DFT results

HSE06 run on 2H-AuAlO2 in #194 finished: calculated direct band gap = 2.757 eV